| Compound | Symmetry | Case | measured | Theory | Remark | Result |
|---|---|---|---|---|---|---|
| indium gallium zinc oxide (InGaZnO₄) | R3m, #160 | - | InGaZnO4 (R-3m): band gap 3.5 eV (single crystal) | HSE06+D3(BJ) | - | computed direct band gap 3.001 eV |
| rutile VO2 | P42/mnm | (100) surface, 9.2 Å film | - | DFT (PBE) | - | average nearest-neighbour interatomic distance 1.840 Å; z_max − z_min of the slab's atomic positions 8.838 Å; shortest interatomic distance 1.754 Å |
| Cs₂HgGeCl₆ | Amm2, #38 | neutral mercury interstitial (Hgᵢ), 30-atom host supercell, chemical potentials taken from the elemental phases | - | r2SCAN meta-GGA | doubtful: it includes the strain energy of another functional's geometry | formation energy E_f 1.57 eV |
| TaNbCN | P3m1 | H substituting for N, 25% H | - | DFT (PBEsol) | - | density of states within about 0.4 eV of the Fermi energy 0.444 states/eV per atom |
| NbSbO₅ | Cmc2₁, #36 | - | - | DFT (PBEsol) | doubtful | direction-averaged hole mass m_h (harmonic mean) 3.090 m_0 |
| B2 caesium hydride(110) slab | - | t_film = 10.9 Å | - | PBE+D3(BJ) | doubtful: it includes the strain energy of another functional's geometry | γ_surf 0.25 J m-2 |
| Mg3Cd | Pm-3m | - | - | DFT (PBEsol) | - | cell volume per atom 21.3 Å³ per atom |
| beta-Ge3N4 | P63/m | - | - | PET-MAD-S 1.6+D3(BJ) (machine-learned potential) | - | cell volume per atom 12.2 Å³ per atom |
| ordered Ga₀.₂₅Al₀.₇₅N | P3m1, #156 | neutral gallium interstitial (Gaᵢ), in-plane strain: +3% biaxial, plane: (0001), cell size: 32 atoms, μ_i = μ_i(pure element) | - | PET-OMat-S (machine-learned potential) | - | formation energy E_f 7.87 eV |
| ordered Mg₀.₅Hg₀.₅Se | R3m, #160 | - | - | DFT (PBEsol) | - | cell volume per atom 27.6 Å³ per atom |
| YFe₂Si₂ (yttrium iron silicide) | I4/mmm, #139 | (100) surface plane, t_film = 7.8 Å | - | DFT (PBEsol) | doubtful | density of states within about 0.2 eV of the Fermi energy 1.226 states/eV per atom |
| ScAl2N3 | Immm | neutral H interstitial, 30-atom cell, from the pure elements | - | DFT (PBEsol) | - | formation energy E_f 2.28 eV |
| CrOCl | Pmmn | neutral O vacancy, 24-atom cell, from the pure elements | - | r2SCAN+rVV10 | - | formation energy E_f 5.40 eV |
| BaFe2Se3 | Pnma | (001) surface, 4.5 Å film | - | DFT (PBEsol) | not the ground state | electron affinity χ 4.55 eV |
| K2RuMoO6 | P4/mmm | - | - | r2SCAN meta-GGA | - | density of states within about 0.4 eV of the Fermi energy 0.320 states/eV per atom |
| RhCu | P-6m2 | (11-20) surface, 8.0 Å film | - | DFT (PBE) | - | γ_surf 1.83 J m-2 |